Calculated properties

r2SCAN meta-GGA predicts that Cu5Pt in C2/m, No. 12 has a min. Pt–1NN distance of 2.599 Å and a largest Pt–ligand distance in the first coordination shell of 2.692 Å. DFT (PBE) gives GeNiPtSi in Pm, No. 6 a min. Pt–1NN distance of 2.444 Å and a largest Pt–ligand distance in the first coordination shell of 2.967 Å. DFT (PBE) predicts that Pt3IrSi4 in Pm has a min. Pt–1NN distance of 2.414 Å and a largest Pt–ligand distance in the first coordination shell of 2.965 Å. DFT (PBEsol) gives CrO2Pt in C2/m, No. 12 a min. Pt–1NN distance of 2.004 Å and a largest Pt–ligand distance in the first coordination shell of 2.004 Å. DFT (PBE) predicts that Ni7PtSi8 in Cm, No. 8 has a min. Pt–1NN distance of 2.383 Å and a largest Pt–ligand distance in the first coordination shell of 2.756 Å. DFT (PBEsol) gives NiPtSi2 in P21, No. 4 a min. Pt–1NN distance of 2.395 Å and a largest Pt–ligand distance in the first coordination shell of 2.861 Å. rev-vdW-DF2 gives PdPtSe4 in P21/c, No. 14 a min. Pt–1NN distance of 2.458 Å and a largest Pt–ligand distance in the first coordination shell of 2.468 Å. r2SCAN meta-GGA gives Ge2PdPt3Si2 in Pm, No. 6 a min. Pt–1NN distance of 2.395 Å and a largest Pt–ligand distance in the first coordination shell of 3.110 Å.